Nb2O8TiW (Pm) | DFT-PBEsol | ⟨d⟩ from the Nb site to its 6 NNs 2.038 Å
N3Nb2Zr (P2/m) | DFT-r2SCAN | ⟨d⟩ from the Nb site to its 6 NNs 2.230 Å
MoNb3S4Se4 (Pm) | PBE+D3(BJ) | ⟨d⟩ from the Nb site to its 6 NNs 2.522 Å
AlNbO8Sr4 (C2/m) | DFT-PBE | ⟨d⟩ from the Nb site to its 6 NNs 1.984 Å
GeHfNb2O8 (Cm) | DFT-PBE | ⟨d⟩ from the Nb site to its 6 NNs 2.032 Å
NbPtSe4 (P2/m) | PBE+D3(BJ) | ⟨d⟩ from the Nb site to its 6 NNs 2.600 Å
CN5Nb6 (C2/m) | DFT-PBEsol | ⟨d⟩ from the Nb site to its 6 NNs 2.200 Å
NbO4W (P2_1/c) | DFT-PBE | ⟨d⟩ from the Nb site to its 6 NNs 2.067 Å
LiNbP3O10H (C2) | DFT-PBEsol | ⟨d⟩ from the Nb site to its 6 NNs 2.089 Å
TaNb2ReS8 (P2/m) | r2SCAN+D3(BJ) | ⟨d⟩ from the Nb site to its 6 NNs 2.463 Å
ordered WNbSe3.5Te0.5 (Pm) | r2SCAN+D3(BJ) | ⟨d⟩ from the Nb site to its 6 NNs 2.602 Å
NbPtS4 (P2/m) | PBE+D3(BJ) | ⟨d⟩ from the Nb site to its 6 NNs 2.470 Å
N4Nb3Zr (C2/m) | DFT-r2SCAN | ⟨d⟩ from the Nb site to its 6 NNs 2.240 Å
Nb3O8V (C2/m) | DFT-PBEsol | ⟨d⟩ from the Nb site to its 6 NNs 2.018 Å
NbPtSe2Te2 (P2/m) | PBE+D3(BJ) | ⟨d⟩ from the Nb site to its 6 NNs 2.727 Å
ordered NbSe0.25Te1.75 (Pm) | rev-vdW-DF2 | ⟨d⟩ from the Nb site to its 6 NNs 2.782 Å